DFT results

[r²SCAN+rVV10] α-cristobalite SiO2(101) with 4.9 single silanols per nm², etch step (*NH)Si(CH3)3 + HCl(g) → *NH2 + SiCl(CH3)3(g) (HCl breaking the last Si-N back bond), 1.63 nm² cell: computed band gap of the thin slab before the reaction step, including surface states = 5.41 eV, computed band gap Eg of the thin slab after reaction (surface states included, any gas-phase product removed) = 6.04 eV
[HSE06-D3(BJ)//r²SCAN+rVV10] Si(100)-(2×1), with one Br on each dimer atom, etch step (*Si)2SiBr2 + HCl(g) → (*Si)SiBr2Cl + *SiH (HCl breaking the Si-Si back bond; once the site has reacted with 1 Br2), 1.18 nm² cell (remark: includes the strain of a crowded layer; its k-points omit Γ, so the gap may be too wide; one ligand starts as a bridge to another atom): computed band gap of the thin slab before the reaction step, including surface states = 1.85 eV, position of the slab's highest filled level prior to reaction, with the vacuum level set to zero = -6.13 eV, LUMO level of the slab before the etch step (E_vac = 0) = -4.28 eV, computed thin-slab band gap including surface states at the transition state = 1.74 eV, computed electronic band gap of the product-adsorbed thin slab, with surface states included = 2.05 eV
[HSE06-D3(BJ)//r²SCAN+rVV10] Ge(110), with one H on each top Ge atom, etch step (*Ge)(*GeH)2GeH + NH3(g) → (*GeH)2GeH(NH2) + *GeH (NH3 breaking the Ge-Ge back bond), 1.36 nm² cell (remark: its k-points omit Γ, so the gap may be too wide): computed band gap of the thin slab before the reaction step, including surface states = 2.47 eV, position of the slab's highest filled level prior to reaction, with the vacuum level set to zero = -5.14 eV, LUMO level of the slab before the etch step (E_vac = 0) = -2.67 eV, computed electronic band gap of the product-adsorbed thin slab, with surface states included = 2.49 eV